Computed values

(0001)-oriented trigonal LuH3 surface (P-3c1, trigonal), 3 H termination above H
functional: r2SCAN
surface formation energy: 0.61 J m-2

SrCrP2O7 (P21/c), (001) surface, ending in O over Sr
functional: r²SCAN+U
magnetic moment within the atomic spheres of the uppermost Cr atoms: 2.99 Bohr magnetons

corundum (Al2O3), substitutional Zn on the Al site neighboring substitutional Si on the Al site
functional: HSE06
metastable (-/2-) level relative to the valence band maximum: 6.63 eV
metastable (-/2-) level's depth below the conduction band minimum: 1.48 eV

anatase TiO2 (I41/amd, tetragonal), substitutional Al on the Ti site
functional: r2SCAN
acceptor ionization energy (0/-): 0.10 eV

monoclinic RaAl2Br8 (P2/c, monoclinic)
functional: HSE06
calculated single-layer band gap: 5.67 eV

(101)-oriented tetragonal ZrTiAs surface (I4/mmm, tetragonal), Zr termination above Ti
functional: r2SCAN
workfunction: 3.64 eV

orthorhombic Hg2ZnS3 (Cmc21, orthorhombic), substitutional Eu on the Hg site, in the growth environment that most promotes this defect
functional: r²SCAN with HSE06 band edges
E_form (EF at midgap): 0.78 eV

Cr3Ir (Pm-3n), neutral Ir vacancy, Ir-rich
functional: r2SCAN
change in total magnetic moment: 0.0 Bohr magnetons

orthorhombic BaY2O4 (Pnma, orthorhombic), H interstitial defect
functional: r²SCAN with HSE06 band edges
(+/-) level relative to the valence band maximum: 3.68 eV
(+/-) level's depth below the conduction band minimum: 1.16 eV

(210)-oriented cubic HgCd3Te4 surface (P-43m, cubic), Hg (out of HgCd) termination above half a layer of Te, half a layer of Cd and 2 Te, from the bulk band edges
functional: HSE06
E_vac − E_VBM: 5.37 eV

HfSiO4 (I41/amd), F on O's site next to a vacancy of Hf
functional: PBE0
remark: the host may rearrange around F_O–v_Hf(+1)
(+/-) level relative to the valence band maximum: 1.80 eV

(001)-oriented tetragonal Zn4BeS5 surface (I-4m2, tetragonal), half a layer of Be termination above S, from the bulk band edges
functional: HSE06
CBM depth below vacuum: 2.80 eV

scheelite-type YVO4, substitutional Si on the vanadium site
functional: r²SCAN with HSE06 band edges
remark: further charges may be stable
emission linewidth at room temperature for electron capture by the 0 charge state: 0.66 eV

monoclinic Bi2NiF8 (C2/m, monoclinic)
functional: r²SCAN+U+rVV10
electron affinity (EA) of a single layer: 4.02 eV
monolayer thickness between outermost atomic centers: 2.79 Å
bulk interlayer spacing: 4.00 Å
d_min (interlayer, atom to atom): 2.58 Å

Bi-II, neutral single vacancy, in the bismuth-rich limit
functional: r²SCAN+rVV10
unrelaxed defect formation energy: 1.14 eV

wurtzite ZnO, substitutional Li on the Zn site
functional: HSE06
remark: Li_Zn probably holds its hole too weakly here
total magnetic moment in charge state -1: 0 Bohr magnetons

InGaS3 (Cmc21), Mg on Ga's site
functional: r²SCAN+rVV10 with HSE06 band edges
remark: further charges may be stable
(3+/+) level relative to the valence band maximum: 0.36 eV
(3+/+) level's depth below the conduction band minimum: 2.41 eV
(+/0) level relative to the valence band maximum: 0.51 eV
donor ionization energy (+/0): 2.26 eV
acceptor ionization energy (0/-): 0.61 eV
(0/-) level's depth below the conduction band minimum: 2.16 eV

(11-1)-oriented monoclinic K3SmAs2S8 surface (C2/c, monoclinic), K termination above half a layer of K and 3 S, from the bulk band edges
functional: HSE06
remark: 4f levels left out
E_vac − E_VBM: 4.88 eV

monoclinic MgBe2Se3 (Cc, monoclinic), neutral Be-site vacancy, 4a position, fractional coordinates 0.5, 0.24, 0.99, beryllium-rich environment
functional: r2SCAN
change in total magnetic moment: 0.0 Bohr magnetons

Eu5Zr3S12 (P-62m), neutral Zr vacancy, Zr-rich
functional: r2SCAN
unrelaxed defect formation energy: 9.66 eV
change in total magnetic moment: 0.0 Bohr magnetons

chalcopyrite InGaP2 (I-42d, tetragonal), substitutional Mg on the Ga site, in the growth environment that most promotes this defect
functional: r²SCAN with HSE06 band edges
E_form (EF at midgap): 0.38 eV

h-BN (P63/mmc, hexagonal), N antisite on the B site neighboring a B antisite on the N site
functional: HSE06
remark: shallow levels aren't counted
highest thermodynamically stable charge state: 1 e
lowest stable net charge: -2 e

triclinic K4PdP2S8 (P-1, triclinic), neutral K-site vacancy, 2i, frac. coords. 0.3 0.33 0.14, μ_K at the K-rich limit
functional: r²SCAN+rVV10
defect formation enthalpy ΔHf: 3.97 eV

(131)-oriented monoclinic Sc5S6 surface (C2/m, monoclinic), Sc5S6 termination above Sc5S6
functional: r2SCAN
surface formation energy: 0.62 J m-2

(110)-oriented tetragonal Ag2CuAsS4 surface (I-4, tetragonal), S termination above AgCu, from the bulk band edges
functional: r2SCAN
CBM depth below vacuum: 5.56 eV

orthorhombic MoO3
functional: r²SCAN+rVV10
formation enthalpy: -2.07 eV atom⁻¹
measured: formation enthalpy -746.1 kJ/mol, or -1.933 eV/atom (298 K)

(100)-oriented tetragonal MnFe2AuN surface (P4/mmm, tetragonal), FeAu termination above MnFeN
functional: r2SCAN
workfunction: 4.65 eV

SnTe0.233Sb0.767 (Fm-3m), random alloy
functional: r²SCAN+rVV10
remark: The cell didn't keep the structure that is given, since the atoms of one kind of site moved 0.16 Å together and it was strained by 5%, so its values are those of a distorted form
alloy formation energy relative to the end members: 14.6 meV atom⁻¹
regular-solution coefficient of the mixing energy: 0.163 eV per shared site
volumetric mass density: 6.73 g/cm³
relative volume deviation from Vegard's law: 2.7 %

BaZn2(PO4)2 (P21/c)
functional: r²SCAN with HSE06 band edges
remark: only lower bounds
EC − EF at the n-type dopability limit: 0.97 eV

4H-AlN (P63mc), (11-20) surface, ending in AlN over AlN, from the bulk band edges
functional: HSE06
CBM depth below vacuum: 1.50 eV
measured: AlN (wurtzite, P63mc): electron affinity 1.9 eV (298 K)

(110)-oriented tetragonal HoAu4 surface (I4/m, tetragonal), Au termination above Au and Ho
functional: r2SCAN
isotropic surface stress f (tensile positive): 1.3 N/m

orthorhombic Nb3B3C (Cmcm, orthorhombic), dilute Au impurity
functional: r2SCAN
remark: it replaces Nb; with a chemical potential of -1.38 eV for the replaced atom
enthalpy of solution from the pure element: 3.08 eV